First-principles data

compound	space group	method	formation energy [eV per atom]
TiH	F-43m, #216	r2SCAN	-0.35
KSi2BO6	P1, #1	PBEsol	-2.67